DFT results

orthorhombic MgGeN2 in Pna21, Ir substituting for Ge, 1 in 8
functional: MS2
remark: doubtful: it includes the strain energy of another functional's geometry
ΔE<sub>sub</sub>: 5.1 eV

CaTlI3, Hg substituting for Tl in a sheet, 1 in 6
functional: DFT-LDA
remark: doubtful: it includes the strain energy of another functional's geometry
ΔE<sub>sub</sub>: 1.8 eV

Ba2Au5As3 in C222, Pb substituting for Au (site 4 of 4), 1 in 15
functional: HSE06 hybrid DFT
remark: doubtful: it includes the strain energy of another functional's geometry
ΔE<sub>sub</sub>: 0.4 eV

HfTi3C3N in R3m, Zr substituting for Hf, 1 in 4
functional: DFT (PBEsol)
ΔE<sub>sub</sub>: 0.3 eV

monoclinic B4 Ir3 Rh3 Sc2 in P2/m, Fe substituting for Ir (site 1 of 2), 1-in-6 replacement
functional: r²SCAN+rVV10
ΔE<sub>sub</sub>: 0.7 eV

monoclinic Ba<sub>2</sub>TiO<sub>4</sub>, Gd substituting for Ti, 1-in-4 replacement
functional: DFT (PBEsol)
ΔE<sub>sub</sub>: 3.5 eV

TaNi6Ga in P4/mmm, Nb substituting for Ta, 1 in 4
functional: r2SCAN meta-GGA
ΔE<sub>sub</sub>: 0.3 eV

PbB4O7 in Pmn21, S substituting for O (site 1 of 4), 1 in 28
functional: HSE06 hybrid DFT
ΔE<sub>sub</sub>: 4.6 eV